First-principles data

1. Co3MnGe2 [P-3m1, #164]: r²SCAN, at 300 K with vibrations volume at 300 K with vibrations by r2SCAN 11.87 Å³ per atom